Calculated properties

At the PBEsol level, monoclinic AlCu4Rh2 in C2/m, no. 12 shows a formation energy per atom of -0.2 eV atom⁻¹.
According to PET-OMat-S (machine-learned potential), tetragonal Au2HgMg3 in P4/mmm, no. 123 has a formation energy per atom of -0.5 eV atom⁻¹.
At the MACE-MPA-0 (machine-learned potential) level, PtRu5Al6 in Cmmm (remark: without LO-TO splitting) shows a highest-frequency Γ mode without LO–TO splitting of 356 cm⁻¹.
At the PBEsol level, wurtzite AlSb in P6_3mc, no. 186 shows a bulk modulus K of 54 GPa. When AlSb (F-43m) is measured, the bulk modulus is 59.4 GPa (300 K).
According to r2SCAN, tetragonal Rh2NpGe2 in I4/mmm, no. 139 (uniaxial [001] strain of +4.5%) has a net spin moment of 0.9 Bohr magnetons per atom.
According to PBEsol, SrNiPdGeSi in Pma2 has a calculated band gap of 0.0 eV.
According to LAK, VNiSi in Pnma has a density of states within about 0.4 eV of the Fermi energy of 0.706 states/eV per atom.
According to OFR2, tetragonal AlFe3 in I4/mmm, no. 139 has a calculated band gap of 0.0 eV. In experiments on AlFe3 (Fm-3m), the band gap is 0 eV (metallic, no gap).
At the PBEsol level, tetragonal ZnH2 in P4_2/mnm, no. 136 (cell parameters taken from MgH2) shows a calculated band gap of 0.2 eV.
At the HSE06 level, ScPb2TaO6 in P4/mmm shows a calculated lowest direct band-gap energy E_dir of 3.188 eV.
According to HSE06, orthorhombic InAs2Al2P5 in C222_1, no. 20 has a calculated lowest direct band-gap energy E_dir of 0.799 eV.
According to r2SCAN, monoclinic GaIn3PAs3 in Cm, no. 8 (-2% equibiaxial strain in (001)) has a d_max from P to its first coordination shell of 2.571 Å and a strain component in the direction normal to (001) of 1.709 %.
According to HSE06, monoclinic SnPb3S4 in C2/m, no. 12 (C2/m-type order, 46% pairs of dissimilar atoms) has an atomic volume of 26 Å³ per atom.
At the PBEsol level, rhombohedral TiCr2CdO6 in R3, no. 146 shows a C33 of 247.5 GPa, a C44 of 82.73 GPa, a largest local magnetic moment (spin contribution) of 2.515 Bohr magnetons, a Poisson's ratio νH in the Hill approximation of 0.328, a polycrystalline longitudinal sound velocity of 7.280 km/s and an aggregate shear-wave velocity VS of 3.687 km/s.
According to PBEsol, monoclinic Pb5SiC4 in Cm, no. 8 has a crystal density of 8.366 g/cm3, a mean nearest-neighbour distance of 2.042 Å, a cell parameter a of 12.47 Å, a cell length b of 3.434 Å, a c of 10.36 Å and an angle between the a and c axes of the conventional cell of 95.62 degrees.
According to GFN1-xTB (tight binding), trigonal Sn4CGe3 in P3m1, no. 156 (+1.8% shear deformation between [0001] and [1-100]) has an E(ε) − E(0) of 0.306 meV per atom and a σ_shear of 0.229 GPa.
At the r2SCAN level, cubic AlCoMn2 in F-43m, no. 216 (+0.75% equibiaxial strain in (110)) shows an atomic volume of 13 Å³ per atom.
At the PBEsol+U level, monoclinic VNi2PO7 in Cm, no. 8 (parallel spins) shows a net spin moment of 0.4 Bohr magnetons per atom.
At the HISS level, tetragonal Co4WNb5 in P4/mmm, no. 123 shows an atomic volume of 14 Å³ per atom.
At the PBEsol level, orthorhombic Al2Fe3 in Fdd2, no. 43 (-0.8% equibiaxial strain in (010)) shows a d_max from Al to its first coordination shell of 3.003 Å and a strain component in the direction normal to (010) of 0.564 %.
According to r2SCAN, AlGaSSe2 in P43 has a harmonic mean of the directional hole effective masses of 0.512 m_0 and an energy relative to the ordered Pmm2 structure of 2.147 meV per atom.
According to LAK, orthorhombic Sn4Pd in Ccce, no. 68 (remark: doubtful) has a density of states within about 0.2 eV of the Fermi energy of 0.363 states/eV per atom.
According to HSE06, CoNi3Cu4 in Cmm2 (remark: doubtful: the cell isn't fully relaxed) has a net spin moment of 0.7 Bohr magnetons per atom.
At the PBEsol+SOC level, hexagonal Fe3W2Si in P6_3/mmc, no. 194 (moments aligned ↑↑↓) shows a net spin moment of 0.1 Bohr magnetons per atom.
According to MACE-MPA-0 (machine-learned potential), orthorhombic Al2Pb2O5 in Immm, no. 71 has a bulk modulus K of 34 GPa.
At the PBEsol level, NbGa12 in Im-3 shows a min. optical phonon freq. at Γ (imag. as negative) of 65.17 cm⁻¹.
According to SOGGA, Fe2Pd3Pt2Ni in Amm2 has a density of states within about 0.2 eV of the Fermi energy of 1.046 states/eV per atom, a spin polarisation near the Fermi level of -36.97 % and a largest local magnetic moment (spin contribution) of 2.921 Bohr magnetons.
At the PBEsol level, monoclinic Sn6Ge7Pb3 in Pm, no. 6 (under 1 GPa) shows an atomic volume of 30 Å³ per atom.
At the PET-MAD-S 1.6 (machine-learned potential) level, cubic NbCdF6 in Fm-3m, no. 225 shows a formation energy per atom of -2.9 eV atom⁻¹.
At the MACE-MPA-0 (machine-learned potential) level, tetragonal Cd4SSe2Te in P4/mmm, no. 123 shows a formation energy per atom of -0.4 eV atom⁻¹.
At the r²SCAN+D3(BJ) level, monoclinic C4H11NO2 in P2_1/c, no. 14 (under 4.5 GPa) (remark: without LO-TO splitting) shows a highest-frequency Γ mode without LO–TO splitting of 3492 cm⁻¹.
According to r²SCAN+rVV10, trigonal Ti3S4Te2 in P-3m1, no. 164 has a density of states within about 0.2 eV of the Fermi energy of 0.351 states/eV per atom.